DFT results

crystal  system  theory  remark  result
perovskite SrTiO3 with 1 In for Ti and 1 Nb for Ti in 8 formula units  lowest arrangement found, stress-free, space group P1, pseudocubic axes a ≤ b ≤ c  r²SCAN+rVV10  not checked against measurements; omits the quantum motion that keeps real SrTiO3 non-polar; includes local shifts around the defects  mean polar displacement of Ti along a 0.039 Å; mean polar displacement of Ti along b 0.096 Å; mean polar displacement of Ti along c 0.042 Å
(K, Ta) co-doped Ruddlesden-Popper Sr4Ti3O10 (2 K on Sr sites and 2 Ta on Ti sites per 2 formula units)  most stable ordering found, fully relaxed to zero stress, space group C2, a ≤ b in the undistorted Ruddlesden-Popper cell  r²SCAN+rVV10  not checked against measurements; the Ruddlesden-Popper cell can't hold tilts that may lower it; includes local shifts around the defects  mean polar displacement of Ti along a 0.000 Å; mean polar displacement of Ti along b 0.000 Å; mean polar displacement of Ti along c 0.031 Å
Ruddlesden-Popper Sr4Ti3O10 with 1 K for Sr and 1 Ta for Ti in 2 formula units  lowest arrangement found, stress-free, space group C2, the ideal Ruddlesden-Popper cell's axes a ≤ b  LDA  not checked against measurements; includes local shifts around the defects  mean polar displacement of Ti along a 0.000 Å; mean polar displacement of Ti along b 0.000 Å; mean polar displacement of Ti along c 0.063 Å; ionic polarization from formal charges 7.2 μC/cm²